First-principles data

[r2SCAN] Mo Σ7 (321)[-111] symmetric tilt GB (bcc) containing Re, substituting on the most compressed Mo site, one solute atom per 0.93 nm² (remark: this method missed its lab check): E_seg vs. substitutional solute in bulk Mo (E_seg < 0: segregation favored) = -0.36 eV